Calculated properties

formula	space group	case	theory	remark	formation enthalpy [eV]
YPt3Ga4	P4/mmm	neutral Y-on-Ga antisite, 32-atom cell, from the pure elements	DFT-PBEsol	-	-0.31
MoIr₂Al₈	Immm	neutral interstitial O atom, 44-atom supercell, referenced to the pure elements	r2SCAN+rVV10	-	-3.10
Hf2RuGe2	P4/mbm	neutral Ru vacancy, 30-atom cell, from the pure elements	DFT-r2SCAN	-	2.27
TiV2Ru	F-43m	neutral V-on-Ti antisite, 32-atom cell, from the pure elements	DFT-PBEsol	-	-0.02
Ir₃Cu	C2/m	neutral interstitial C atom, 36-atom simulation cell, Ir-rich chemical potentials	r2SCAN+SOC	doubtful: it includes the strain energy of another functional's geometry	1.94
Sn₄Ge₂STe₅	P3m1	neutral vacancy on the Sn sublattice (site 2 of 4), 36-atom supercell, referenced to the pure elements	DFT (LDA)	doubtful: it includes the strain energy of another functional's geometry	1.25
Cs2Au2SnS4	Fddd	neutral S vacancy, 36-atom cell, from the pure elements	PET-OMat-S (machine-learned potential)	-	1.32
CaAg4P2	Cmmm	neutral P vacancy, 35-atom cell, from the pure elements	SevenNet-l3i5 (machine-learned potential)	-	0.25
HfTaFe₄	F4̄3m	neutral vacancy on the Ta sublattice, 24-atom supercell, referenced to the pure elements	DFT-HSE06	doubtful: it includes the strain energy of another functional's geometry	3.23
In₃AlN₄	Pmm2	neutral vacancy on the N sublattice (next to 4 In), 32-atom supercell, referenced to the pure elements	SevenNet-l3i5 (machine-learned potential)	-	1.67
GaAl₆As₆Sb	Cm	neutral vacancy on the As sublattice (site 3 of 6), 42-atom supercell, referenced to the pure elements	PET-OMat-S+D3(BJ) (machine-learned potential)	-	3.76
Ba₂CN₂I₂	C2/m	neutral C on the I site, 28-atom supercell, referenced to the pure elements	DFT-PBEsol	-	7.82
BaAg₂ZnF₈	P1̄	neutral interstitial F, 36-atom supercell, referenced to the pure elements	DFT-r2SCAN	-	-1.36
PdCuAl2	P4/mmm	neutral Cu-on-Al antisite, 32-atom cell, from the pure elements	DFT-PBEsol	doubtful	0.41
Hg3Zn2Se5	Cm	neutral Zn vacancy (site 2 of 2), 30-atom cell, from the pure elements	DFT-PBEsol	doubtful	2.65
In₂Ga₅As₆Sb	R3m	neutral Ga on the As site (site 4 of 6), 42-atom supercell, referenced to the pure elements	DFT-PBEsol	doubtful: it relaxed to a cell whose proportions differ from the given one's by over 8%	1.76
HfRuNiSi₂	I4̄m2	neutral Hf on the Ru site, 25-atom supercell, referenced to the pure elements	SevenNet-0 (machine-learned potential)	-	1.45
HfPt₃Se₈	P3̄m1	neutral vacancy on the Pt sublattice (site 2 of 2), 36-atom supercell, referenced to the pure elements	SevenNet-l3i5 (machine-learned potential)	doubtful: it includes the strain energy of another functional's geometry	1.80
CuSO4	P-42c	neutral O interstitial, 24-atom cell, from the pure elements	DFT-HSE06	doubtful: it includes the strain energy of another functional's geometry	1.10
In₂GaAs₃	P2₁	neutral Ga on the In site (site 1 of 2), 24-atom supercell, referenced to the pure elements	DFT-PBEsol	-	-0.11
Ti₅Ru₆Al	Immm	neutral interstitial H atom, 24-atom supercell, referenced to the pure elements	MS-PBEl	doubtful: it includes the strain energy of another functional's geometry	0.37
Cd₄SSe₃	Amm2	neutral vacancy on the Cd sublattice (next to 2 S and 2 Se), 32-atom supercell, referenced to the pure elements	DFT-PBEsol	-	3.50
Zr₃Cr₈Al	P3m1	neutral Al on the Cr site (site 1 of 4), 36-atom supercell, referenced to the pure elements	DFT-PBEsol	-	-0.48
Ti₂Si	P31m	neutral interstitial H atom, 27-atom simulation cell, Si-rich chemical potentials	r2SCAN-L	doubtful: it includes the strain energy of another functional's geometry	-0.46